Computed values

Calculations on dichlorobis(cyclopentadienyl)hafnium adsorbed on methyl-terminated amorphous SiO2 with residual OH (2.8 Si-CH3 and 1.4 OH per nm²), a model of SiOCH (1.45 nm² cell, gas at 10 Pa) with transition-state theory on HSE06-D3(BJ)//r²SCAN+rVV10 (remark: not checked against measurements; one patch of a glass that a learned potential made; the slab may have a lower form) yield a common logarithm of the fraction of sites occupied by the intact molecule at equilibrium at 250 °C, disregarding reactions of -5.2.
Calculations on trimethylgallium adsorbed on a full inhibitor layer of (dimethylamino)trimethylsilane (bound by SiMe3(NMe2) → SiC5H14N* + ½ H2; 2.0 per nm²), less one molecule per cell, on bare Mo(110) (1.54 nm² cell, gas at 10 Pa) with transition-state theory on optB88-vdW//r²SCAN+rVV10 (remark: not checked against measurements; with estimated vibrations) yield a common logarithm of the fraction of sites occupied by the intact molecule at equilibrium at 250 °C, disregarding reactions of 0.0.